Calculated properties

According to r²SCAN, ZrMn6Sn6 (P6/mmm) has a bulk modulus of 70 GPa.

According to r²SCAN, CoTi4C2 (Cmcm, #63) has a bulk modulus of 192 GPa.

At the r²SCAN level, CrNbSc2C3 (Cmcm, #63) shows a bulk modulus of 187 GPa.

According to r²SCAN, Zn2GeSe4 (I-4, #82) has a bulk modulus of 45 GPa.

According to r²SCAN, Ga3PdMg4 (P4/mmm, #123) has a bulk modulus of 64 GPa.

At the r²SCAN level, ZrHfCTe (P63mc, #186) shows a bulk modulus of 146 GPa.

According to r²SCAN, SrCa3La2Sb2O12 (P1) has a bulk modulus of 133 GPa.

According to r²SCAN, SnTe3O8 (Ia-3, #206) has a bulk modulus of 33 GPa.